{"compound": "ZrCp(NMe2)3 adsorbed on fluorinated β-Ga2O3(010), with 2.9 terminal F and 8.7 bridging F per nm²", "system": "molecular adsorption, coverage 0.73 nm⁻²", "method": "r2SCAN+rVV10", "remark": "the surface is metastable, as it has a lower form; a bond of the surface opens", "closest bonding distance of adsorbate Zr to surface F [Å]": 2.17, "closest bonding distance of adsorbate N to surface Ga [Å]": 2.01, "largest Δr(Zr–N) upon adsorption [Å]": 0.276, "largest Δr(Zr–C) upon adsorption [Å]": -0.081, "largest Δr(C–N) upon adsorption [Å]": 0.054}